DFT results

Compound & Symmetry & measured & Functional & Bulk modulus [GPa] \\
\hline
Rb2FeTiO4 & #82 & - & r2SCAN+U & 56 \\
(ClF4)(BF4) & #38 & - & r2SCAN+rVV10 & 20 \\
Ba2CeTcO6 & #225 & - & PBEsol & 151 \\
UNi2Si2 & #139 & - & r2SCAN & 147 \\
NbMo2Al & #91 & - & r2SCAN & 212 \\
OsAl2 & #180 & - & r2SCAN & 206 \\
Ag2GaBTe4 & #82 & - & r2SCAN & 53 \\
aluminium arsenide & #136 & AlAs (F-43m): bulk modulus = 78.1 GPa & r2SCAN+rVV10 & 69 \\